With r2SCAN+rVV10, we obtain for Nb4FeTe4 (Pbam) an average Bader volume per Fe atom of 14.0 Å³, an average Bader volume per Nb atom of 15.5 Å³ and an average Bader volume per Te atom of 39.5 Å³.
With DFT (r2SCAN), we obtain for Zn4Ir (I4/m) an average Bader volume per Ir atom of 20.1 Å³ and an average Bader volume per Zn atom of 12.2 Å³.
Calculations on Sc2ZrRu2 (Cmmm) with DFT (r2SCAN) yield an average Bader volume per Sc atom of 16.6 Å³, an average Bader volume per Zr atom of 12.9 Å³ and an average Bader volume per Ru atom of 26.3 Å³.
Calculations on Ru2TiSc2 (Cmmm) with DFT (r2SCAN) yield an average Bader volume per Sc atom of 16.2 Å³, an average Bader volume per Ti atom of 9.3 Å³ and an average Bader volume per Ru atom of 24.9 Å³.
With DFT (r2SCAN), we obtain for Ga3Y3Ge2 (Cmcm) an average Bader volume per Y atom of 17.1 Å³, an average Bader volume per Ga atom of 23.0 Å³ and an average Bader volume per Ge atom of 25.9 Å³.
Calculations on Ba2NAt (R-3m) with r2SCAN+rVV10 yield an average Bader volume per Ba atom of 28.5 Å³, an average Bader volume per N atom of 22.8 Å³ and an average Bader volume per At atom of 49.5 Å³.
With r2SCAN+rVV10, we obtain for hexagonal lanthanum(III) bromide (P6_3/m) an average Bader volume per La atom of 20.7 Å³ and an average Bader volume per Br atom of 33.1 Å³.
With r2SCAN+rVV10, we obtain for rock-salt lutetium monotelluride (Fm-3m) an average Bader volume per Lu atom of 16.3 Å³ and an average Bader volume per Te atom of 37.4 Å³.
Calculations on Sr2CuAl2 (Immm) with DFT (r2SCAN) yield an average Bader volume per Sr atom of 22.2 Å³, an average Bader volume per Cu atom of 30.4 Å³ and an average Bader volume per Al atom of 28.2 Å³.
Calculations on AgRb4I2Br (P2/m) with r2SCAN+rVV10 yield an average Bader volume per Rb atom of 31.1 Å³, an average Bader volume per Ag atom of 57.1 Å³, an average Bader volume per I atom of 63.8 Å³ and an average Bader volume per Br atom of 51.7 Å³.
With DFT (r2SCAN), we obtain for InOF (P41212) an average Bader volume per In atom of 12.1 Å³, an average Bader volume per O atom of 15.1 Å³ and an average Bader volume per F atom of 13.9 Å³.
With DFT (r2SCAN), we obtain for AuNi3Y2Si4 (P-4m2) an average Bader volume per Y atom of 14.4 Å³, an average Bader volume per Ni atom of 14.8 Å³, an average Bader volume per Au atom of 21.9 Å³ and an average Bader volume per Si atom of 14.9 Å³.
Calculations on BaTeF6 (P21/c) with DFT (r2SCAN) yield an average Bader volume per Ba atom of 23.7 Å³, an average Bader volume per Te atom of 14.1 Å³ and an average Bader volume per F atom of 14.8 Å³.
Calculations on Rh4MgCa2As3 (P-4m2) with DFT (r2SCAN) yield an average Bader volume per Ca atom of 13.2 Å³, an average Bader volume per Mg atom of 5.8 Å³, an average Bader volume per Rh atom of 21.5 Å³ and an average Bader volume per As atom of 20.0 Å³.
With r2SCAN+U, we obtain for Np2BaF8 (C2/m) an average Bader volume per Ba atom of 23.6 Å³, an average Bader volume per Np atom of 18.0 Å³ and an average Bader volume per F atom of 14.2 Å³.
Calculations on SrPt5As2 (Immm) with DFT (r2SCAN) yield an average Bader volume per Sr atom of 17.1 Å³, an average Bader volume per Pt atom of 19.6 Å³ and an average Bader volume per As atom of 14.9 Å³.